1. N2* → 2 N* on Si-precovered Mo(110) (16.9 Si/nm²), 1.12 nm² of surface per periodic cell: optB88-vdW//rev-vdW-DF2 (remark: the same calculation in rev-vdW-DF2 missed its lab check on clean surfaces' barriers; the barrier may be too high, as the path starts above the reactants' lowest state; a lower path, on which other bonds change too, may exist; it binds differently on the clean surface) transition-state destabilization relative to the clean surface, both energies referenced to the gas (positive = less stable) 2.14 eV
2. reaction Ni(Me-amd)2* → Ni(Me-amd)* + Me-amd* on Al/Ni-terminated NiAl(110) precovered with 4.9 CN per nm², 1.64 nm² cell, Me-amd: N,N'-dimethylacetamidinate: optB88-vdW//rev-vdW-DF2 (remark: the same calculation in rev-vdW-DF2 missed its lab check on clean surfaces' barriers; the saddle has no imaginary mode on a rigid slab; the barrier may be too low, as DFT didn't follow the whole path; it binds differently on the clean surface; the clean surface's cell may differ in width) transition-state destabilization relative to the clean surface, both energies referenced to the gas (positive = less stable) 0.08 eV
3. decomposition of SiH2Cl2* into SiH2Cl* and Cl* over Si-terminated C54 TiSi2(111) with N(CH3)2 preadsorbed at 3.7 × 10¹⁴ cm⁻², 1.36 nm² of surface per periodic cell: RPBE//rev-vdW-DF2 (remark: the layer rearranges into a higher form than its reference, and a lower one may exist; it binds differently on the clean surface; the clean surface's value is doubtful) transition-state destabilization relative to the clean surface, both energies referenced to the gas (positive = less stable) 1.51 eV
4. decomposition of adsorbed RhCl(CO)2 to adsorbed RhCl(CO) and CO over the rhodium (111) surface with 7.9 preadsorbed CO per square nanometer, 1.01 nm² of surface per periodic cell: rev-vdW-DF2 (remark: this method missed its lab check on clean surfaces' barriers) transition-state destabilization relative to the clean surface, both energies referenced to the gas (positive = less stable) 1.38 eV
5. O2 dissociation (O2* → 2 O*) on Ir(111) with 3.1 preadsorbed acac ligands per nm², 1.61 nm² cell, acac: acetylacetonate: r²SCAN+rVV10//rev-vdW-DF2 (remark: the same calculation in rev-vdW-DF2 missed its lab check on clean surfaces' barriers; the layer has a lower arrangement that the search missed; the barrier may be far too high, as the path may not begin at the reactant's lowest pose; counts from the reactant's rearranged layer; the top may be too high, as its layer is in a higher form than the reactant's; the search may have missed a lower arrangement of the layer; the clean surface's cell may differ in width) transition-state destabilization relative to the clean surface, both energies referenced to the gas (positive = less stable) 0.21 eV
6. dissociation of adsorbed SiH3N(CH3)2 into adsorbed SiH2N(CH3)2 and H on Ni/Si-terminated NiSi(111) at a preadsorbed Si coverage of 2.6 nm⁻², 1.16 nm² of surface per periodic cell: r²SCAN+rVV10//rev-vdW-DF2 (remark: the same calculation in rev-vdW-DF2 missed its lab check on clean surfaces' barriers; the saddle is mainly another motion than the bond's breaking; the clean surface's value is doubtful; it binds differently on the clean surface) transition-state destabilization relative to the clean surface, both energies referenced to the gas (positive = less stable) 0.70 eV
7. reaction Ru(EtCp)(dmpd)* → Ru(EtCp)* + dmpd* on Ru(0001) precovered with 0.6 (EtCp) per nm², 1.59 nm² cell, dmpd: 2,4-dimethylpentadienyl: RPBE//rev-vdW-DF2 (remark: only an estimate, as no saddle converged; the clean surface's value is doubtful) transition-state destabilization relative to the clean surface, both energies referenced to the gas (positive = less stable) 0.39 eV
8. reaction Cu(hfac)2* → Cu(CF3C(O)CC(CF3)O)(hfac)* + H* on Al-terminated θ-CuAl2(001) precovered with 3.8 C2H5 per nm², 1.83 nm² cell, hfac: hexafluoroacetylacetonate: optB88-vdW//rev-vdW-DF2 (remark: the same calculation in rev-vdW-DF2 missed its lab check on clean surfaces' barriers; the barrier may be too high, as the path starts above the reactants' lowest state; the layer rearranges into a higher form than its reference, and a lower one may exist; it binds differently on the clean surface) transition-state destabilization relative to the clean surface, both energies referenced to the gas (positive = less stable) 2.03 eV
9. NH2* dissociation into NH* and H* on the Si-terminated (112) surface of tetragonal MoSi2 with 9.7 preadsorbed N atoms per nm², 1.24 nm² of surface per periodic cell: r²SCAN+rVV10//rev-vdW-DF2 (remark: the same calculation in rev-vdW-DF2 missed its lab check on clean surfaces' barriers; the layer has a lower arrangement that the search missed; the barrier may be too high, as the path starts above the reactants' lowest state; the surface itself rearranges; may include a further rebuilding of the surface; the barrier may be too low, as DFT didn't follow the whole path) transition-state destabilization relative to the clean surface, both energies referenced to the gas (positive = less stable) -0.22 eV
10. Co(CO)3(NO)(ads) → Co(CO)2(NO)(ads) + CO(ads) on CoSi2(111) (Si termination, Si precoverage 16.1 nm⁻²), 1.12 nm² of surface per periodic cell: r²SCAN+rVV10//rev-vdW-DF2 (remark: the same calculation in rev-vdW-DF2 missed its lab check on clean surfaces' barriers; it binds differently on the clean surface; the clean surface's value is doubtful) transition-state destabilization relative to the clean surface, both energies referenced to the gas (positive = less stable) 0.08 eV